First-principles data

compound & symmetry & case & theory & remark & result \\
\hline
clean (110) surface of molybdenum & - & band of the scissor of CH2 bonded to two Mo and O (one mode per cell) at the reacting site after the step OMe* → H2C=O* + H* (earlier: OMe is adsorbed alone), cell area 1.1 nm² & rev-vdW-DF2 & not checked against measurements; the product may have lower forms & per-cell infrared absorption intensity for light polarized normal to the surface 2.8 km/mol \\
NaTaO$_3$ with the perovskite structure & - & (110) film at +2% biaxial strain, space group Pna21 & DFT (LDA) & not checked against measurements & strain energy with respect to the stress-free structure 30.7 meV per formula unit; mean of the two in-plane principal stresses (tension taken as positive) 5.0 GPa \\
TaCl$_5$* → TaCl$_4$* + Cl* on the Al-terminated Al$_3$Ta(110) surface with 5.0 C$_2$H$_5$/nm² preadsorbed & - & surface cell area 1.4 nm² & RPBE//rev-vdW-DF2 & the layer rearranges into a higher form than its reference, and a lower one may exist; no saddle was found on the path; it binds differently on the clean surface & E$_{top}$ − E$_{top}$(clean surface) for the proposed reaction path, both vs. gas phase 2.03 eV \\
gaseous SiH(OH)2 & - & name: hydridodihydroxosilicon & binary-encounter-Bethe (BEB) theory on G0W0 levels//ωB97X-D3(BJ) & not checked against measurements & electron-impact TICS at 10 eV 0.186 Å²; electron-impact TICS at 12 eV 0.405 Å²; electron-impact TICS at 15 eV 1.03 Å²; electron-impact TICS at 20 eV 2.55 Å²; electron-impact TICS at 30 eV 4.85 Å²; electron-impact TICS at 50 eV 6.86 Å² \\
amorphous In-Ga-Zn oxide (In:Ga:Zn = 2:3:1) & - & O atom (bonded to 3 Ga; 2.48 Å from the defect) at an O vacancy (charge 0; the missing O was bonded to 2 In and 1 Ga; nearest metals Ga at 1.5 Å, In at 2.4 Å, In at 2.5 Å, Zn at 2.9 Å and Ga at 2.9 Å) & LAK on r2SCAN geometries & such values missed their lab check; a learned potential made the glass & electric quadrupole coupling constant C_Q of the O-17 nucleus 5.71 MHz \\
Ga-Zn-O in the amorphous phase (Ga:Zn at. ratio 2:1) & - & O atom (bonded to 2 Ga and 1 Zn; 3.13 Å from the defect) at an O vacancy holding one H (charge -1; as H on metal; the missing O was bonded to 2 Ga and 1 Zn; nearest metals Ga at 1.4 Å, Zn at 1.8 Å, Ga at 2.2 Å, Ga at 3.1 Å and Ga at 3.2 Å) & HSE06 on r2SCAN geometries & such values missed their lab check; a learned potential made the glass; metals trap two of the electrons & electric quadrupole coupling constant C_Q of the O-17 nucleus 4.27 MHz \\
polar orthorhombic Hf$_{0.5}$Zr$_{0.5}$O$_2$(111) thin film (space group Pca2_1) with platinum (111) top and bottom electrodes shorted together & - & 6 cation planes thick, ordered alloy, fcc Pt strained to fit the film, abrupt single-domain model, polarization counted from cubic fluorite, with W in place of all the outermost cations and 1 O added for each outermost cation at its top interface, at the bottom electrode & LDA on r2SCAN+rVV10 geometries & the same calculation in r2SCAN+rVV10 missed its lab check; an electrode reconstructed; sensitive to spin; includes any change in the interface's bonding & electron barrier with polarization pointing away from the electrode minus that with it pointing toward the electrode -0.03 eV \\
Mg-Si co-doped wurtzite AlN with 16.7% Mg and 16.7% Si on the cation sites & - & (0001) epitaxial film, biaxial strain of -3%, alloy modelled by one Al$_{32}$Mg$_8$Si$_8$N$_{48}$ SQS, spatially uniform P reversal passing through hexagonal BN-like layers & r2SCAN+rVV10 & - & transition-state cell volume normalised by the number of cation sites 19.40 Å³; c/a ratio at the transition state 1.622; theoretical band gap E$_g$ (at the transition state) 3.35 eV \\
Mo3Al & Pm-3n & Cd on Mo's site & PBEsol on r2SCAN geometries & not checked against measurements & defect formation energy of dissolved Cd, chemical potentials fixed by bulk Cd and bulk Mo 2.58 eV \\
amorphous In$_2$O$_3$ & - & In atom (bonded to 6 O at 2.10 to 2.28 Å) (the lower in coupling of 2 such), quenched sample no. 7, free of defects & DFT (r2SCAN) & such values missed their lab check, which had only other elements; a learned potential made the glass & ¹¹⁵In quadrupolar coupling constant C_Q -162 MHz; electric field gradient asymmetry parameter 0.77 \\
Fe & Im$\bar{3}$m & Cl–vacancy complex, ferromagnetic host with equilibrated vacancies, in 1 bar HCl + 1 bar H$_2$, compound phases excluded & PBEsol on rescaled RPBE geometries & not checked against measurements & log₁₀ c$_{eq}$ (dissolved Cl atoms per host atom, T = 100 °C) -47.1; log₁₀ c$_{eq}$ (dissolved Cl atoms per host atom, T = 400 °C) -27.4; log₁₀ c$_{eq}$ (dissolved Cl atoms per host atom, T = 800 °C) -18.2 \\
(111) face of bare silver & - & ordered monolayer of the thiol C11H22S (R-SH → RS* + ½ H2, R = undec-10-enyl), 2-molecule cell, 5.56 molecules/nm² & r2SCAN+rVV10 on rev-vdW-DF2 geometries & not checked against measurements; without the metal adatoms that real thiolates bind & average reaction energy per adsorbate (uncoated surface and gas as reference, negative = favourable) -1.60 eV \\
gas-phase reaction Ru(cyclo[CHCHCHCHN])(EtCp) + C6H5OH → Ru(OC6H5)(cyclo[CHCHCHCHN]) + EtCpH & - & second reactant: a molecular model of a phenolic hydroxyl; surface modeled: an oxidised carbon mask, or a resist; EtCpH: 1-ethylcyclopentadiene & ωB97M-V//ωB97X-D3(BJ) & not checked against measurements; the saddle lies below the separated products; part of the path wasn't followed, so the barrier may be higher & enthalpic barrier at 298 K from infinitely separated reactants along the singlet reaction path 184.2 kJ mol⁻¹ \\
monoclinic HfO$_2$ & P2$_1$/c & complex formed by the copper interstitial and hafnium-site scandium, charge +1, spin 1/2, about C1 symmetry, nucleus: O with 1 Cu at 1.91 Å, 2 Hf at 2.11 to 2.18 Å and 1 Sc at 2.21 Å, 1.91 Å from the atom with the most spin & PBEsol on HSE06 geometries & - & isotropic ¹⁷O hyperfine constant A$_{iso}$ -35.7 MHz; axial component of the ¹⁷O hyperfine tensor, (A∥ − A$_{iso}$)/2 -18.2 MHz; electric quadrupole interaction constant eQV_zz/h of O-17 -3.81 MHz; net spin within the atom's Voronoi cell 0.111 electrons \\
gas-phase protolysis TaH3Cp2 + CH3C(O)OH → TaH2(CH3C(O)O)Cp2 + H2 & - & - & PBE0-D3(BJ)//ωB97X-D3(BJ) & the same calculation in ωB97M-V missed its lab check on activation energies; part of the path wasn't followed, so the barrier may be higher & enthalpic barrier at 298 K from infinitely separated reactants along the singlet reaction path 76.4 kJ mol⁻¹ \\
gas-phase reaction MoCp2H2 → MoCp2 + H2 & - & - & PBE0-D3(BJ) & not checked against measurements & reaction entropy at a temperature of 298 K and a pressure of 1 bar 140 J/(mol K) \\
m-ZrO$_2$ & - & complex formed by oxygen-site nitrogen and oxygen-site fluorine, charge -1, spin 1/2, on the O site with 4 Zr at a mean 2.21 Å and the O site with 3 Zr at a mean 2.09 Å, about C1 symmetry, nucleus: Zr with 6 O at 2.10 to 2.30 Å and 1 F at 2.18 Å, with the most spin & hybrid DFT (HSE06) & hardly checked against measurements for such a metal; much of the isotropic part may be the PAW potential's error; the isotropic part is numerically unsure by about 3 MHz; the orbital term is left out, and may be large; the isotropic part lacks core polarization & a$_{iso}$(⁹¹Zr) 52.3 MHz \\
alpha-quartz SiO2 & P3221 & S on O's site next to interstitial H, charge 0, spin 1/2, about C1 symmetry, nucleus: S with 2 Si at 2.08 to 2.09 Å and 1 H at 2.21 Å, part of the defect, 2.21 Å from the atom with the most spin & r2SCAN on HSE06 geometries & this charge is never the stable one & net spin within the atom's Voronoi cell 0.162 electrons \\
CH$_3$NCHC(CH$_2$)OH adsorbed on the (010) surface of NiSi with mixed Ni/Si termination (lattice parameters b < a < c) & - & - & r2SCAN+rVV10//rev-vdW-DF2 & the same calculation in rev-vdW-DF2 missed its lab check & adsorption energy E$_{ads}$ (negative = bound) -3.23 eV; ΔE$_f$ [CH$_4$(g)/H$_2$O(g)/NH$_3$(g)/H$_2$(g) reference] 3.34 eV \\
Mo$_2$C (molybdenum carbide) & Pbcn & lithium diffusing interstitially, setting with a shortest and b longest & DFT (r2SCAN) & not checked against measurements & activation energy for migration in three dimensions 1.47 eV; solution energy at the highest saddle point, relative to bulk Li 4.41 eV \\
a-HfO$_2$/1L-WS$_2$ heterostructure & - & W atom (bonded to 5 S at 2.37 to 2.41 Å; 2.4 Å from the defect's centre; 3.0 Å into the monolayer WS2 from the other interface) at an S vacancy (charge -1; spin moment 1 μB; 1.5 Å into the monolayer WS2 from the interface) in a stack & PBEsol ΔSCF on HSE06+D3(BJ) geometries & atoms' shifts narrowly missed their lab check; one small model of the interface & initial-state part of the W 4f shift (relative to the mean line inside the monolayer WS2 without the defect) -0.78 eV; final-state (screening) part of the W 4f shift (relative to the mean line inside the monolayer WS2 without the defect) -0.06 eV \\
BiSbTe$_3$ & P2/m & titanium interstitial, alloy with ordered site occupancies & r2SCAN+rVV10 & - & QTAIM charge of the Ti atom with the defect in the +3 charge state 1.43 e; QTAIM charge of the Ti atom with the defect in the 0 charge state 1.26 e \\
amorphous In-Zn oxide (In:Zn = 5:1) & - & O atom (bonded to 2 In and 1 Zn; 2.50 Å from the defect) at interstitial H (charge -1; as H on metal; nearest metals In at 1.8 Å, In at 1.9 Å, Zn at 2.2 Å, Zn at 3.5 Å and In at 3.5 Å) & LAK on r2SCAN geometries & such values missed their lab check; a learned potential made the glass; usually not the lowest form at this charge & electric quadrupole coupling constant C_Q of the O-17 nucleus 2.73 MHz \\
Ti$_2$AlC (titanium aluminum carbide) & P6$_3$/mmc & chlorine diffusing interstitially, direction of maximum diffusivity, lying in (001), in 1 bar HCl + 1 bar H$_2$, extrapolated from the dilute limit ignoring compound formation & r2SCAN+rVV10 + harmonic transition-state theory on rescaled r2SCAN geometries and vibrations & not checked against measurements; one saddle of the network is mostly a move of host atoms, with an assumed prefactor; a lower path may have been missed & base-10 logarithm of the permeability in atoms per meter per second at 100 °C -18.4; base-10 logarithm of the permeability in atoms per meter per second at 400 °C -2.4; base-10 logarithm of the permeability in atoms per meter per second at 800 °C 5.2 \\
the reaction OCCH2CO* → CH2CO* + CO* on Ir(100) & - & - & harmonic transition-state theory on optB88-vdW//rev-vdW-DF2 & the same calculation in rev-vdW-DF2 missed its lab check on barriers & 200 °C forward rate constant, log10(k/s⁻¹) 9.1; 300 °C forward rate constant, log10(k/s⁻¹) 10.0; 400 °C forward rate constant, log10(k/s⁻¹) 10.6; log10(k$_{rev}$/s⁻¹) at 300 °C, per site at unit coverages -1.0 \\
a Ga dangling bond (backed by three As) near the interface of Al2O3 on In0.5Ga0.5As(110) & - & 0.8 Å into the In0.5Ga0.5As from interface 2, the lower (110) face of In0.5Ga0.5As against Al2O3, total charge +1, reaction: Ga-H + H in a bond of the channel → bare Ga + H2 & HISS & one path at one site in one model; the bonds that change differ from those named; not checked against measurements & forward barrier height 1.17 eV; E$_{TS}$ − E$_{FS}$ 1.35 eV; ΔE = E$_{final}$ − E$_{initial}$ -0.18 eV \\
clean (110) face of InSb & - & reaction Zn(CH3)2(g) → ZnCH3* + CH3* (dissociative adsorption; ZnCH3 goes to the Sb atom and CH3 to the In atom) at two bonded surface atoms (bare In and bare Sb), 1.80 nm² surface cell & r2SCAN+rVV10 & not checked against measurements & adsorption energy of the reactant before it reacts (negative values mean binding) -0.74 eV; reaction energy relative to the separated reactants -0.87 eV \\
Si dangling bond backed by two Si and one Ge near the SiO$_2$/Si$_{0.75}$Ge$_{0.25}$(110) interface, with the Si$_{0.75}$Ge$_{0.25}$ strained to Si & - & 0.8 Å into the Si0.75Ge0.25 from interface 2, total charge +1, reaction: Si-H + H in a bond of the channel → bare Si + H2 & HISS + transition-state theory with a kT/h prefactor & one path at one site in one model; an end point may not be fully relaxed; more than one step, with one saddle converged; the reactants have a lower arrangement; the same calculation in HSE06 missed its lab check & log10(k$_f$/s⁻¹) with zero-point energy correction at 125 °C 4.4; log10(k$_f$/s⁻¹) with zero-point energy correction at 400 °C 8.1 \\
β-Si3N4(0001) with 6.0 NH2 and 6.0 NH per nm² & - & reaction Al-N-H* + Ti(NMe2)4 → Al-N-Ti(NMe2)3* + HNMe2 (next cycle's ligand exchange; following N-H* + AlMe3 → N-AlMe2* + CH4 and then N-AlMe2* + NH3 → N-AlMe(NH2)* + CH4 and then N-AlMe(NH2)* + NH3 → N-Al(NH2)2* + CH4; the grafted Al is bonded to one N and two NH2 of the surface), 1.50 nm² cell & r2SCAN+rVV10 & this method missed its lab check on barriers & ΔE‡ relative to the adsorbed reactants 0.66 eV; barrier height measured from the separated reactants -0.23 eV; reverse activation barrier E$_a$,r with respect to the adsorbed products 0.56 eV; effective activation barrier E$_{eff}$ (maximum height of any state above any preceding state, desorption included) 0.66 eV \\
O/Al(111) at a coverage of 4.8 atoms/nm² & - & recoil ejection of O from the surface, oxygen at a depth of 0.01 Å from the slab's highest atom, attached through 3 O–Al bonds, recoiling perpendicularly outward, 0 K, 0.83 nm² cell & DFT (r2SCAN) & - & ⟨d(O-Al)⟩ to the surface before the kick 1.82 Å; pre-recoil Bader charge Q$_B$ of the O that receives the kick -1.75 e; mean partial charge from Bader analysis on the aluminum attached to it before momentum transfer 1.12 e \\
decomposition of Al(C$_2$H$_5$)$_3$* to Al(C$_2$H$_5$)$_2$* + C$_2$H$_5$* on PF$_3$-covered Al/Rh-terminated RhAl(110) at 3.0 PF$_3$/nm² & - & surface cell area 1.01 nm² & r2SCAN+rVV10//rev-vdW-DF2 & the same calculation in rev-vdW-DF2 missed its lab check on clean surfaces' barriers; a bond is so stretched that an adsorbate may be little more than its pieces; the layer rearranges into a higher form than its reference, and a lower one may exist; an adsorbed state may be short-lived; it may split as it lands & E$_a$ from the adsorbed reactant 0.20 eV \\
bilayer of GaSe-type In2SeTe (Te-In-In-Se from the bottom) on GaSe-type In2SeTe (Se-In-In-Te from the bottom) midway between AbbA BccB and AbbA CaaC stacking & - & stacking listed bottom to top, anions in uppercase & rev-vdW-DF2 & not checked against measurements; sensitive to the choice of valence shells & relative energy with respect to AbbA BccB stacking 22.07 meV per unit cell; d$_{int}$ (distance between the layers' facing atomic planes) 3.437 Å \\